Computed values

Within r²SCAN+rVV10 with HSE06 band edges, a vertical Bi2Te3/BiTeCl heterostructure of monolayers (remark: unreliable, as it has next to no gap) is found to have a barrier height for electrons going from BiTeCl to Bi2Te3 of 0.652 eV.
Within r2SCAN, the YSn3/GaAs (110) interface is found to have an interface energy per unit area of 0.08 J/m2.
Within r²SCAN with spin–orbit coupling, Co2HfGa in P4/mmm, no. 123 is found to have a Hf orbital magnetic moment (spin quantization axis along c) of 0.000 μB.
Within r2SCAN, TaNiRuPt in Pmmm, no. 47 is found to have a main component Vzz of the EFG tensor at Pt of 14.2 ×10²¹ V/m² and a η of the EFG at Pt of 0.54.
Within r²SCAN with HSE06 band edges, La_Hg in Na2HgO2 in I4/mmm, no. 139 (defect formation energy minimized over growth conditions) (remark: further charges may be stable) is found to have a defect formation energy of the +1 charge state for EF at the valence band edge of 1.25 eV.
Within HSE06, Rb3Na2GaF9 in P-3m1, no. 164 is found to have a largest unsigned sphere-projected magnetic moment among fluorine sites of 0.34 μB.
Fe2OsCl8 in P-1, no. 2 was studied in r²SCAN+U+rVV10, where its occupation n_3d per Fe atom equals 6.2, its centre of gravity of the occupied Fe 3d states with respect to the top of the valence band equals -3.71 eV, its occupation n_5d per Os atom equals 6.1, its centre of gravity of the occupied Os 5d states with respect to the top of the valence band equals -3.32 eV, its occupation n_3p per Cl atom equals 5.4 and its centre of gravity of the occupied Cl 3p states with respect to the top of the valence band equals -3.22 eV.
Within HSE06, chalcopyrite MgGeAs2 (001) deposited on cubic InAs (100) (remark: not checked against measurements) is found to have a barrier height for holes going from MgGeAs2 to InAs of -0.24 eV.
O vacancy in two-layer pseudowollastonite (CaSiO3) in C2/c (site 8f at 0.23 0.4 0.39) was studied in HSE06 (remark: further charges may be stable), where its (2+/+) double donor level above the valence band equals 2.62 eV and its (2+/+) double donor level below the conduction band equals 3.92 eV.
Within a learned potential, melt-quenched amorphous Sb18As9S73 (remark: the network and its density may be an artifact of the potential) is found to have a mean number of nearest neighbours per atom of 2.292.
TiIrZn3 in P21/m, no. 11 was studied in r2SCAN, where its main component Vzz of the EFG tensor at Ir equals 15.3 ×10²¹ V/m² and its η of the EFG at Ir equals 0.24.
Fe3Ni2Pd in Cmmm was studied in r²SCAN with spin–orbit coupling, where its magnetic anisotropy constant K equals 0.38 MJ/m³, its anisotropy energy E_ani equals 0.034 meV per magnetic atom, its anisotropy field Ba equals 0.57 T, its magnetic hardness parameter κ equals 0.41 and its upper limit of the energy product equals 507 kJ/m³.